Simulation summary

compound	space group	theory	shear modulus μ [GPa]	elastic modulus [GPa]	Poisson's ratio ν	ρ_calc [g/cm3]	bulk modulus of elasticity [GPa]	universal anisotropy index A^U
Ag₃Zn₄	No. 176	r2SCAN	29.7	81.4	0.37	9.04	104	0.20
ordered Ba₀.₆₂₅Sr₀.₃₇₅	No. 25	r2SCAN	6.5	15.9	0.23	3.14	9.7	0.30
(NH4)2C8O4F4	C2/m	r2SCAN+rVV10	9.9	27.0	0.36	1.98	25.2	9.3
SrNiAl2	Cmcm	r2SCAN	40.4	98.8	0.22	3.99	57.4	0.59